Calculated properties

diamond-cubic Ge in Fd-3m, Al on Ge's site next to interstitial H, at the measured lattice, charge 0, atom: Al with 1 H at 1.69 Å and 3 Ge at 2.41 to 2.43 Å, part of the defect / PBEsol ΔSCF on r2SCAN geometries (remark: such values missed their lab check, which had only other elements; one k-point can split like atoms by about 0.3 eV) / Al 2p core-level shift with respect to Al_Ge in the -1 charge state 0.69 eV
zinc blende GaN doped with 12.5% B on the cation sites, σ = 0, single SQS configuration, Ga₄₂B₆N₄₈ / HSE06 on r2SCAN+rVV10 geometries (remark: not checked against measurements) / valence band offset relative to the wurtzite phase (anion-aligned) -0.01 eV / conduction band minimum relative to that of the wurtzite phase, anion-aligned -0.17 eV
NH₃ adsorption on AlN(0001) covered by OH on 0.75 and H₂O on 0.25 of the top Al atoms, 1.00 intact molecules per nm² / r2SCAN+rVV10 (remark: the slab has an unscreened polarization field; the surface is metastable, as it has a lower form; at best metastable, as a reacted form is lower in r2SCAN+rVV10) / shortest hydrogen bond donated by surface O-H groups, H···N distance 1.70 Å / maximum adsorption-induced N–H bond length change 0.003 Å
an isolated pair of neutral He and La atoms, lowest electronic state found / scalar-relativistic r2SCAN / energy of the second-lowest electron configuration found relative to the lowest at r = 2.6 Å 0.02 eV / energy of the second-lowest electron configuration found relative to the lowest at r = 2.8 Å 0.03 eV / energy of the second-lowest electron configuration found relative to the lowest at r = 3 Å 0.03 eV / energy of the second-lowest electron configuration found relative to the lowest at r = 3.25 Å 0.03 eV
hydroxylated monoclinic HfO2(-111), with 2.3 terminal OH and 2.3 bridging OH per nm², C atom (in C9H24HfN3; bonded to 2 H, N and C; one of 3 alike) of the adsorbed product of the step O-H* + Hf(NEtMe)4 → O-Hf(NEtMe)3* + HNEtMe, coverage 0.76 per nm² / PBEsol ΔSCF on r2SCAN+rVV10 geometries (remark: its lab check passed, but had no case like this; the product may have lower forms) / C 1s binding energy (referenced to the vacuum level of the adsorbate-free surface, calibrated to one measured line) 290.33 eV
zinc-blende InP in F-43m, Ir on In's site / DD-RSH-CAM / E_ZPL (hole capture, initial charge 0) 0.76 eV / relaxation energy for hole capture in charge state 0 0.27 eV / average vibrational quantum for hole capture by a center of charge 0 25 meV / lower-bound Huang-Rhys factor for capture of a hole by the defect with charge 0 10.8 / classical NMP hole-capture barrier (initial charge state 0) 0.22 eV / peak photon energy emitted if hole capture by the 0 charge state is radiative 0.49 eV
CH₂NH₂* dissociation into CH₂* and NH₂* on the Al/Rh-terminated RhAl(110) surface / harmonic transition-state theory on rev-vdW-DF2 (remark: this method missed its lab check on barriers) / log10 of the forward rate coefficient in s⁻¹ at 200 °C 1.8 / log10 of the forward rate coefficient in s⁻¹ at 300 °C 3.8 / log10 of the forward rate coefficient in s⁻¹ at 400 °C 5.3 / log10 of the backward rate constant in site⁻¹ s⁻¹ at 300 °C and unit coverages 4.2
hafnium metal in P6₃/mmc, cobalt diffusing by the vacancy mechanism, occupying the Hf lattice site, associated with a missing Hf atom / r²SCAN (remark: not checked against measurements) / solute–vacancy binding energy (positive = attractive) 0.14 eV
moly disilicide in I4/mmm, Sn_Si center / optB86b-vdW on r2SCAN geometries (remark: not checked against measurements; may not be converged with the cell's size) / defect formation energy of dissolved Sn, chemical potentials fixed by bulk Sn and bulk Si 1.95 eV
amorphous In-Ga-Zn oxide (In:Ga:Zn = 5:1:6), O atom (bonded to 1 In and 3 Zn; 3.46 Å from the defect) at an O vacancy (charge 0; the missing O was bonded to 2 In and 2 Zn; nearest metals In at 1.4 Å, Zn at 2.2 Å, Zn at 2.6 Å, Zn at 2.6 Å and In at 2.7 Å) / r²SCAN (remark: such values missed their lab check; a learned potential made the glass) / ¹⁷O QCC (C_Q) -1.12 MHz / quadrupole asymmetry parameter η 0.69
HBr-adsorbed α-quartz SiO₂(0001) (7.0 molecules/nm², initially bare with Si–O–Si termination), cell area 1.44 nm² / RPBE//r2SCAN+rVV10 (remark: a rebuilt layer, which a real surface needn't reach) / ΔV_vac relative to the unmodified surface, referenced to the bulk-like potential in the slab interior 0.98 eV
boron-doped diamond (Fd-3m, 1.56% of C sites substituted, 2.8×10²¹ cm⁻³), periodic dopants in charge state q = 0, undoped lattice parameters from r2SCAN, w/o SOC / r²SCAN (remark: not checked against measurements) / E_V − E_F (undoped host with the same number of holes in jellium) 0.534 eV